DFT results

Crystal	Space group	Case	Functional	Result
hexagonal Ca₂O₈Sn₃	P6₃mc	-	r2SCAN	refractive indices for light polarised (across c) 1.916; refractive indices for light polarised (along c) 1.737
triclinic C₁₆H₂₂CdN₄O₈	P1̄	holes	r2SCAN + SOC	Seebeck coefficient at 900 K (doping 1e+18 per cm³) 729 μV/K; Seebeck coefficient at 900 K (doping 1e+19 per cm³) 530 μV/K; Seebeck coefficient at 900 K (doping 1e+20 per cm³) 332 μV/K; Seebeck coefficient at 900 K (doping 1e+21 per cm³) 137 μV/K
BaGa2As2	P21/c	at 300 K	r2SCAN+rVV10	median free path (heat carriers) 34 nm; median speed (heat carriers) 2.0 km/s; median lifetime (heat carriers) 16 ps
monoclinic ordered SnSe₁.₅S₀.₅	Pm	-	r2SCAN+rVV10 and r2SCAN	hole Frohlich coupling 1.13; hole polaron binding 32 meV; hole polaron mass 1.0 m_e; mean longitudinal polar phonon 28 meV